We ran r2SCAN meta-GGA on Y6Sb2AsTe3 (P-1) and found that its density of states within about 0.4 eV of the Fermi energy is 0.355 states/eV per atom. When monoclinic HfZrSe2Te2 (Pm, No. 6) is calculated with HSE06+D3(BJ), the density of states within about 0.4 eV of the Fermi energy is 0.080 states/eV per atom. When a Cd atom occupying an In lattice site (Cd_In) in trigonal Mg6PtIn2 (P31m, No. 157) (1 out of 12) is calculated with HSEsol, the density of states within about 0.4 eV of the Fermi energy is 0.307 states/eV per atom. When a Zn atom occupying an Ag lattice site (Zn_Ag) (next to 9 Ag and 1 Sc) in tetragonal ScAg5 (P4/mmm, No. 123) (1 out of 20) is calculated with HSE12s, the density of states within about 0.4 eV of the Fermi energy is 0.347 states/eV per atom. We ran BEEF-vdW on a Si atom occupying a B lattice site (Si_B) (next to 4 N) in orthorhombic B5N4As (Imm2, No. 44) (1 out of 25) and found that its density of states within about 0.4 eV of the Fermi energy is 0.046 states/eV per atom. When a Ga atom occupying a Ti lattice site (Ga_Ti) in hexagonal Ti3Se4 (P63/m, No. 176) (5.56% Ga doping) is calculated with WC, the density of states within about 0.4 eV of the Fermi energy is 0.673 states/eV per atom. When a neutral Ir vacancy (V_Ir) (7-fold site) in monoclinic Y3Ir7Ni2 (C2/m, No. 12) (36-site supercell) is calculated with r2SCAN meta-GGA, the density of states within about 0.4 eV of the Fermi energy is 0.763 states/eV per atom. When a Ta atom occupying a Nb lattice site (Ta_Nb) (site 1 of 3) in trigonal Nb3V2C2N3 (P3m1, No. 156) (1 out of 12) is calculated with r2SCAN+SOC, the density of states within about 0.4 eV of the Fermi energy is 0.505 states/eV per atom. We ran AM05 on an I atom occupying a Te lattice site (I_Te) in cubic MgPtTe (F-43m, No. 216) (1 out of 8) and found that its density of states within about 0.4 eV of the Fermi energy is 0.233 states/eV per atom. When Zr2TiMnS6 (R3) is calculated with r2SCAN meta-GGA (remark: doubtful), the density of states within about 0.4 eV of the Fermi energy is 0.371 states/eV per atom, the DOS spin polarization near EF is -41.98 % and the maximum local spin moment is 4.080 Bohr magnetons. We ran r2SCAN meta-GGA on a neutral Au vacancy (V_Au) (site 4 of 7) in orthorhombic Au14CuIn (Amm2, No. 38) (32-site supercell) and found that its density of states within about 0.4 eV of the Fermi energy is 0.282 states/eV per atom. When a neutral Al vacancy (site 2 of 2) in W2Al5 (P4/mbm) (42-atom cell) is calculated with DFT (PBEsol) (remark: doubtful: a label or description may not fit the structure that was computed), the density of states within about 0.4 eV of the Fermi energy is 0.472 states/eV per atom. We ran r2SCAN+SOC on a neutral Lu-on-Al antisite in LuAlSi (Cmcm) (36-atom cell) and found that its density of states within about 0.4 eV of the Fermi energy is 0.315 states/eV per atom. When Li substituting for Ge in Y5Ge3 (P63/mcm) (16.7% Li) is calculated with DFT (PBEsol), the density of states within about 0.4 eV of the Fermi energy is 0.845 states/eV per atom. We ran r2SCAN+SOC on a neutral C vacancy (V_C) (site 3 of 6) in trigonal ZrTaC2 (P3m1, No. 156) (36-site supercell) and found that its density of states within about 0.4 eV of the Fermi energy is 0.228 states/eV per atom. We ran HSE06 hybrid DFT on a Hf atom occupying a Nb lattice site (Hf_Nb) in δ′-NbN (1 out of 18) and found that its density of states within about 0.4 eV of the Fermi energy is 0.184 states/eV per atom.